Simulation summary

orthorhombic Ti2VMn2Zn3 in Amm2 by revPBE (remark: doubtful) => net magnetization 0.5 μB/atom